Calculated properties

- rhombohedral intermetallic Ta2RuAl3 (R-3m): HSE06 bulk modulus 198 GPa
- trigonal indium gallium aluminum antimonide In2Ga3AlSb6 (P3m1): PBEsol bulk modulus 47 GPa
- Au2AgZn (P4/mmm): PET-OMat-S (machine-learned potential) bulk modulus 111 GPa
- La3Ag2Al (P-3m1): PBEsol bulk modulus 55 GPa
- monoclinic AlInSSe2 (Cc): BEEF-vdW bulk modulus 22 GPa
- tetragonal Hf3CB2 (I4/mmm): PBEsol bulk modulus 199 GPa
- triclinic intermetallic WPt (P-1): EAM (force field) (remark: doubtful) bulk modulus 164 GPa
- Rb2MgSiTe4 (I-42m): PBEsol bulk modulus 18 GPa